Simulation summary

Calculations on Cu2GeTe3 in Imm2 with PET-OMAD-S (machine-learned potential) yield an energy relative to the Cc structure of -3.12 meV/atom.